First-principles data

With r2SCAN+rVV10, we obtain for SnSbSe4 (C2/m) a calculated electronic band gap of 0.0 eV.

Calculations on Ca2Pd4As3P (P-4m2) with r²SCAN yield a (ρλ)_max (worst transport axis) of 30.4 ×10⁻¹⁶ Ω m².

With r²SCAN, we obtain for Cr2P3 (C2/m) (remark: metallic, and in good metals electrons carry most of the heat) a bulk-to-shear modulus ratio of 1.14, a longitudinal wave velocity of 6.81 km s⁻¹, a transverse acoustic velocity of 4.33 km s⁻¹, an average sound velocity of 4.76 km s⁻¹, a θ_Debye of 580 K and a minimum lattice thermal conductivity of 1.4 W/(m·K).

With r2SCAN shifted to the HSE06 gap, we obtain for CaGd2O4 (Cmcm) a static index of refraction (electronic only) of 1.97, a high-frequency dielectric constant of 3.87, an index of refraction at 589 nm of 2.00, a Δn (long-wavelength limit) of 0.072, a Δn(589 nm) of 0.080 and a νd of 37.

With r2SCAN+U+rVV10, we obtain for Ca5MnBr12 (C2/m) a calculated electronic band gap of 4.4 eV.

With r²SCAN, we obtain for RhNb4S8 (P63/mmc) an electric field gradient Vzz at Rh of 1.68 ×10²¹ V/m² and an electric field gradient asymmetry η at the rhodium nucleus of 0.00.

Calculations on Fe2SnCl8 (C2/m) with r2SCAN+U+rVV10 yield an electric field gradient Vzz at Fe of -4.76 ×10²¹ V/m², an electric field gradient asymmetry η at the iron nucleus of 0.25, an electric field gradient Vzz at Sn of -3.90 ×10²¹ V/m² and an electric field gradient asymmetry η at the tin nucleus of 0.93.

With r²SCAN, we obtain for V13Mo3 (Amm2) a Fermi-level density of states of 1.35 per eV per atom.

With r²SCAN, we obtain for BaNi4As2 (Cmmm) an average Bader charge of Ba of 1.30 e, an average Bader charge of Ni of 0.02 e and an average Bader charge of As of -0.69 e.

Calculations on AgZn3 (Imm2) with r²SCAN yield a Fermi-level density of states of 0.21 per eV per atom.

With r²SCAN, we obtain for Sc2Ni2Bi (P4/mbm) a smallest nickel–nickel separation d_min of 2.49 Å, a Sc–Ni nearest-neighbor distance of 2.68 Å and a Ni–Bi nearest-neighbor distance of 2.87 Å.

Calculations on RbNa2PuF6 (R3) with r²SCAN yield a formation energy relative to the convex hull of 67 meV/atom, a cohesive energy Ec of 4.52 eV atom⁻¹, a density of 4.89 g/cm3 and a heat of formation with spin-orbit effects included of -3.372 eV atom⁻¹.

Calculations on YZr2RhPt2Zn3 (Amm2) with r²SCAN yield a reflectance at a wavelength of 450 nm of 50 %, a reflectance at a wavelength of 550 nm of 52 %, a reflectance at a wavelength of 633 nm of 51 % and a reflectance at a wavelength of 650 nm of 51 %.

Calculations on BaSnGe3O9 (P-6c2) with r²SCAN yield a number of electrons in occupied 5p states per Ba atom of 5.9, a mean energy of the filled barium 5p states measured from the valence band edge of -10.18 eV, a number of electrons in occupied 5s states per Sn atom of 0.6, a mean energy of the filled tin 5s states measured from the valence band edge of -6.37 eV, a number of electrons in occupied 5p states per Sn atom of 0.9 and a mean energy of the filled tin 5p states measured from the valence band edge of -3.67 eV.

With r²SCAN, we obtain for Zr2Co2Pd (P4/mbm) an electric field gradient Vzz at Zr of 4.23 ×10²¹ V/m², an electric field gradient asymmetry η at the zirconium nucleus of 0.09, a magnitude of e²qQ/h at the Zr site of 18.0 MHz, a maximum zirconium nuclear quadrupole resonance (NQR) frequency of 5.39 MHz, an electric field gradient Vzz at Co of 4.23 ×10²¹ V/m² and an electric field gradient asymmetry η at the cobalt nucleus of 0.33.

Calculations on Fr2PuF6 (P-3m1) with r2SCAN+U yield a μ0M of 0.24 T.

With r²SCAN, we obtain for Sr2MnN3 (P-1) a hole effective mass at 9° from the a axis of 1.4 m_e, a hole effective mass at 39 degrees from the direction perpendicular to the ab plane of 2.7 m_e and a hole mass 30° off the (010) normal of 3.9 m_e.

With r2SCAN+rVV10 shifted to the HSE06 gap, we obtain for C12H11N3OS (P-1) a static index of refraction (electronic only) of 1.91, a high-frequency dielectric constant of 3.63, an index of refraction at 589 nm of 2.00, a Δn (long-wavelength limit) of 0.540, a Δn(589 nm) of 0.699 and a νd of 10.

With r2SCAN+rVV10, we obtain for Na2ScInI6 (R3) a calculated electronic band gap of 1.9 eV.

With r²SCAN, we obtain for Ca2ZnAl7 (P4mm) a bare conduction-electron plasma energy Ep of 4.25 eV, a lowest bare plasma energy over all polarisations of 2.17 eV, a first (lowest) plasmon energy of 13.50 eV, an absorptance averaged over the solar spectrum in the opaque limit of 39 %, a visible light transmission (VLT) through a 10 nm film of 12 % and a width of the hyperbolic region of 0.00 eV.

Calculations on Y2CoCuAl4 (Amm2) with r²SCAN yield a magnitude of e²qQ/h at the Cu site of 17.4 MHz and a maximum copper nuclear quadrupole resonance (NQR) frequency of 8.83 MHz.

With r2SCAN shifted to the HSE06 gap, we obtain for WSb2O6 (P-1) a static index of refraction (electronic only) of 2.30, a high-frequency dielectric constant of 5.30, an index of refraction at 589 nm of 2.42, a Δn (long-wavelength limit) of 0.180, a Δn(589 nm) of 0.231 and an E_onset (direct absorption, α = 1/μm) of 3.26 eV. In the lab, WSb2O6 (tungstibite, P21212) shows a refractive index of 2.285 (single crystal, at 589 nm, least principal value).

With r²SCAN, we obtain for Mg2Pd3Sn (R-3m) a N_4d(EF) of Pd in states/(eV·Pd atom) of 0.13, a N_5s(EF) of Sn in states/(eV·Sn atom) of 0.019 and a N_5p(EF) of Sn in states/(eV·Sn atom) of 0.35.

Calculations on Rb3NaV2Cl9 (C2/m) with r2SCAN+U+rVV10 yield a magnetization M of 0.0 μ_B/atom.

With r²SCAN, we obtain for Cu3Zn2Al2 (R-3m) a Fermi-level density of states of 0.26 per eV per atom.

Calculations on C6H10N2Na2O10S2Zn (P21/c) with r2SCAN+rVV10 yield an energy offset between the first and second valence bands of 0.00 eV.

With r²SCAN, we obtain for Fe3B4 (Immm) a single-crystal elastic constant C44 of 194 GPa, a single-crystal elastic constant C55 of 157 GPa and a single-crystal elastic constant C66 of 181 GPa.

With r²SCAN, we obtain for ZrAu5Zn4 (P4/mmm) an average Bader charge of Zr of 1.54 e, an average Bader charge of Au of -0.79 e and an average Bader charge of Zn of 0.60 e.

With r2SCAN+rVV10, we obtain for LaHgTc2O8 (P-3m1) a Tc spin moment magnitude (with SOC) of 0.20 μB and a net spin magnetic moment including spin–orbit interaction of 1.00 μB per formula unit.

With r²SCAN, we obtain for Sc2Fe3Co (P63/mmc) a N_3d(EF) of Sc in states/(eV·Sc atom) of 0.30, a N_3d(EF) of Fe in states/(eV·Fe atom) of 0.29 and a N_3d(EF) of Co in states/(eV·Co atom) of 0.17.

With r2SCAN+U, we obtain for RhTiF6 (P-1) an asymptotic Curie temperature of -17 K.

Calculations on LaSnSb (Cmcm) with r2SCAN+rVV10 yield a Fermi-level density of states of 0.45 per eV per atom.